Calculated properties

## CoSn2 (I4/mcm), (110) surface
r²SCAN results
surface energy: 0.74 J m-2